Computed values

α-alumina [R-3c], Si at the Al position adjacent to N at the O position (Si_Al–N_O), charge +1, C1 symmetry by r²SCAN -> average Si–O bond length over 3 bonds to the defect Si 1.794 Å, N–Si bond length at the defect 1.792 Å, net μ_spin 1 Bohr magnetons
hafnium oxide (HfO2) [Pca2_1], Zr at the Hf position adjacent to Si at the Hf position (Zr_Hf–Si_Hf), charge -1, C1 symmetry by PBEsol at r²SCAN's lattice -> average Si–O bond length over 3 bonds to the defect Si 1.718 Å
rhombohedral perovskite lanthanum aluminate, Si at the Al position adjacent to N at the O position (Si_Al–N_O), charge +4, C1 symmetry by RPBE at r²SCAN's lattice -> average Si–O bond length over 3 bonds to the defect Si 1.613 Å, average N–O bond length over 2 bonds to the defect N 1.471 Å
cubic yttrium oxide, interstitial O adjacent to Si at the Y position (O_i–Si_Y), charge +1, C1 symmetry by r²SCAN -> average Si–O bond length over 3 bonds to the defect Si 1.647 Å, d(O–O) at the defect 1.469 Å, net μ_spin 0 Bohr magnetons
wurtzite zinc oxide, Si at the Zn position adjacent to N at the O position (Si_Zn–N_O), charge +1, Cs symmetry by HSE06 at r²SCAN's lattice -> average Si–O bond length over 3 bonds to the defect Si 1.685 Å, N–Si bond length at the defect 1.686 Å